Formula & Symmetry & System & Theory & Remark & Surface energy [J/m2] \\
\hline
InScN2 & Cm & (010) surface, 7.1 Å film & r2SCAN+D3(BJ)-ATM & doubtful: it includes the strain energy of another functional's geometry & 1.8 \\
Ta$_2$V(110) slab & I4/mmm, no. 139 & t$_{film}$ = 11.2 Å & PET-MAD-S 1.6 (machine-learned potential) & - & 2.6 \\
ordered Hf$_{0.5}$Ti$_{0.5}$Se$_2$(010) slab & Pc, no. 7 & t$_{film}$ = 19.4 Å & WC & doubtful: it includes the strain energy of another functional's geometry & 1.0 \\
GaAlN2 & Pmc21 & (010) surface, 11.0 Å film & DFT (PBEsol) & doubtful: it includes the strain energy of another functional's geometry & 1.9 \\
SnGeSeTe(11$\bar{2}$0) slab & R3m, no. 160 & t$_{film}$ = 4.2 Å & MS2 & doubtful: it includes the strain energy of another functional's geometry & 0.2 \\
PtNi$_3$Al$_4$(110) slab & P4/mmm, no. 123 & t$_{film}$ = 4.1 Å & DFT (PBEsol) & - & 1.7 \\
GeSiO4 & Pmn21 & (100) surface, 7.0 Å film & DFT-LDA & doubtful: it includes the strain energy of another functional's geometry & 2.9 \\
MgMnS2 & Cm & (010) surface, 7.3 Å film & WC & not the ground state; doubtful: it includes the strain energy of another functional's geometry & 0.6 \\
15R-zinc sulphide(11$\bar{2}$0) slab & - & t$_{film}$ = 7.6 Å & PBEsol+D3(BJ) & doubtful: it includes the strain energy of another functional's geometry & 0.8 \\
Ru2PtNi2Al5 & P4/mmm & (110) surface, 4.3 Å film & PET-OMat-S (machine-learned potential) & - & 1.7 \\
CoPt$_2$Ni(110) slab & Pmmm, no. 47 & t$_{film}$ = 4.3 Å & MACE-MPA-0 (machine-learned potential) & - & 1.7 \\
ordered ZnS$_{0.5}$Te$_{0.5}$(11$\bar{2}$0) slab & P3m1, no. 156 & t$_{film}$ = 4.0 Å & DFT (PBEsol) & - & 0.2 \\
scandium aluminate(001) slab & C2/m, no. 12 & t$_{film}$ = 12.8 Å & rigid-ion Morse (force field) & - & 1.3 \\
ordered Hf$_{0.5}$Zr$_{0.5}$O$_2$(010) slab & P2$_1$/m, no. 11 & t$_{film}$ = 7.1 Å & DFT (PBEsol) & - & 1.1 \\
monoclinic gallium(III) oxide(100) slab & - & t$_{film}$ = 6.0 Å & DFT (PBE) & doubtful: it includes the strain energy of another functional's geometry & 0.5 \\
In$_2$BAlN$_4$(100) slab & I$\bar{4}$, no. 82 & t$_{film}$ = 11.4 Å & PET-MAD-S 1.6+D3(BJ) (machine-learned potential) & - & 2.8 \\